rVV10 predicts that Sr₂Pb₄I₅Br₇ (Pm, no. 6) has a mean distance from Br to its 3 nearest neighbours of 3.089 Å and a mean distance from I to its 3 nearest neighbours of 3.278 Å.